[r2SCAN+rVV10] AmI₂ (americium(II) iodide) in #14: avg. Bader vol. (Am) = 25.2 Å3, avg. Bader vol. (I) = 45.9 Å3
[r2SCAN meta-GGA] GaCuNiMg in #216: CIELAB lightness L* = 67, CIE a* = 9, b* value = -20, CIELAB chroma C* = 22